{"formula": "monoclinic Pd4AgO8 (110)", "sg": "No. 12", "case": "slab thickness = 5.2 Å", "xc": "DFT-PBEsol", "E_vac − EF [eV]": 6.24}
{"formula": "cubic RuPdAs (110)", "sg": "No. 216", "case": "slab thickness = 6.1 Å", "xc": "DFT-r2SCAN", "surface formation energy [J m⁻²]": 1.48}
{"formula": "orthorhombic Cs4AuBr3", "sg": "No. 65", "case": "Se on the Br site (site 1 of 2), 1/12 substitution", "xc": "DFT-PBEsol", "remark": "doubtful: two programs disagree under PBEsol", "largest local magnetic moment (spin contribution) [μ_B]": 0.748}
{"formula": "tetragonal Hf2Au3", "sg": "No. 139", "xc": "HISS", "electronic density of states near the Fermi level (within about 0.2 eV) [states/eV per atom]": 0.372}